Computed values

Q: What does r2SCAN on r2SCAN+rVV10 geometries give for a free-standing (110) film of 8 cation layers cut from cubic (Fm-3m) HfO2 (with 3 H2O taken up on each face per 36 Å² cell) (remark: not checked against measurements)?
A: The parent bulk phase energy with the monoclinic (P21/c) bulk set to zero is 233.2 meV per cation.

Q: What does PBEsol on r2SCAN+rVV10 geometries give for a free-standing (011) film of 5 cation layers cut from polar orthorhombic (Pca21) Hf0.5Zr0.5O2 (polar axis c, Hf and Zr in alternate planes, bare) (remark: not checked against measurements)?
A: The parent bulk phase energy with the monoclinic (P21/c) bulk set to zero is 55.2 meV per cation.